Compound & System & Functional & Remark & Ge-H bond distance [Å] & Shortest Ge–Si bond [Å] & Length of the longest germanium–silicon bond [Å] \\
\hline
Si₀.₅Ge₀.₅(100)-p(2×2) (clean, asymmetric-dimer model) & surface Ge atom (bonded to H and 3 Si; 0.4 Å below the adsorbate-free surface's top heavy atom) beside reacted HBr (split into Br (on Si) and H (on Ge)), adsorbed at an areal density of 0.82/nm² & r2SCAN+rVV10 & one random arrangement of the alloy; other products may be lower & 1.53 & 2.41 & 2.45 \\